DFT results

formula, symmetry, functional, result
m-GaTe, -, HSE06+D3, net magnetization 0.00 Bohr magnetons per atom
Ca3AsN, Im-3, HISS, computed HISS band gap 2.05 eV; computed Eg^dir − Eg (HISS) 0.00 eV
TaRh2B, Pnma, r2SCAN, volume per atom 12.6 Å³/atom
Y2Ni2Ga, Immm, r2SCAN, E_form -0.55 eV per atom